First-principles data

Compound, Space group, System, Method, Result
trigonal Mg3Zn5S7Se, "P3m1, #156", +2% biaxial strain in the (11-20) plane, GGA-PBEsol, perpendicular strain ε_⊥ along the (11-20) normal -1.682 %
monoclinic Sc5InN6, "P2/m, #10", +1% uniaxial strain along [010], GGA-PBE, maximum distance from N to its first-shell neighbors 2.336 Å; mean strain normal to the load axis -0.197 %
trigonal GeSi3O8, "P3, #143", -1.2% biaxial strain in the (0001) plane, GGA-PBEsol, strain energy per atom 1.283 meV/atom; mean in-plane stress (negative in compression) -0.751 GPa
rhombohedral Zr5CN4, "R-3m, #166", +1.6% biaxial strain in the (10-10) plane, GGA-PBEsol, V/N 12.2 Å^3/atom